AmNaRb2I6 (#166) / r²SCAN+rVV10 / ab-plane effective electron mass: 3.5 m₀ / c-axis electron effective mass: 1.6 m₀